CdAg2 (space group Immm, orthorhombic), (001) surface, 18.0 Å thick layer by SevenNet-l3i5 (machine-learned potential) => E_surf 0.82 J/m2
CdAs (space group Pbca), (010) surface, 7.8 Å film by rev-vdW-DF2 (remark: doubtful: it includes the strain energy of another functional's geometry) => E_surf 0.61 J/m2
WC-type niobium(III) nitride (space group P-6m2, hexagonal), (11-20) surface, 7.4 Å thick layer by PET-OMat-S (machine-learned potential) => E_surf 2.73 J/m2
B11 CuTi, (100) surface, 7.8 Å thick layer by DFT-PBE => E_surf 2.01 J/m2
TaTiC2 (space group P4/mmm, tetragonal), (110) surface, 6.6 Å thick layer by DFT (r2SCAN) => E_surf 1.68 J/m2
tetragonal zircon BiVO4 (space group I41/amd), (110) surface, 7.8 Å film by DFT-PBE => E_surf 0.46 J/m2
CuAgSrSi (space group R3m, rhombohedral), (11-20) surface, 4.2 Å thick layer by PET-MAD-S 1.6 (machine-learned potential) => E_surf 0.88 J/m2
hafnon (hafnium(IV) silicate), (110) surface, 4.7 Å thick layer by DFT-PBEsol (remark: doubtful: it includes the strain energy of another functional's geometry) => E_surf 1.41 J/m2
PdAuSn8 (space group C222), (010) surface, 17.3 Å film by DFT-PBEsol => E_surf 0.48 J/m2
Sn2Nb (space group Fddd, orthorhombic), (010) surface, 9.9 Å thick layer by r2SCAN+rVV10 (remark: doubtful: it includes the strain energy of another functional's geometry) => E_surf 1.37 J/m2
AlGaInP3 (space group Cm, monoclinic), (010) surface, 3.9 Å thick layer by r2SCAN+D3(BJ) (remark: doubtful: it includes the strain energy of another functional's geometry) => E_surf 0.82 J/m2
HfZrO4 (hafnium zirconate) (space group Pc, monoclinic), (010) surface, 5.0 Å thick layer by SevenNet-l3i5 (machine-learned potential) => E_surf 1.44 J/m2
SnSrS3 (space group Pnma, orthorhombic), (010) surface, 3.9 Å thick layer by MACE-MPA-0 (machine-learned potential) => E_surf 0.16 J/m2
AlGa2In2P5 (space group R3m, rhombohedral), (11-20) surface, 7.9 Å thick layer by revPBE+D3(BJ) (remark: doubtful: it includes the strain energy of another functional's geometry) => E_surf 1.01 J/m2
rutile-type silicon(IV) oxide, (100) surface, 6.3 Å thick layer by DFT-PBEsol => E_surf 1.31 J/m2; vs observed: SiO2 (amorphous): mean surface energy 0.27 J/m² (surface enthalpy)
TiZrGe2Si2 (space group C2, monoclinic), (100) surface, 6.6 Å thick layer by DFT (r2SCAN) => E_surf 1.58 J/m2